Calculated properties

DFT-r2SCAN predicts that Be2Zn3SSe4 (R3m, #160) (at 4 GPa) has a static dielectric constant of 8. DFT-PBEsol predicts that ZnS (P63mc, #186) (ε_biax = +2% in the (0001) plane) has a static dielectric constant of 9. As measured, unstrained ZnS (zincblende, F-43m) has a static permittivity of 8.5.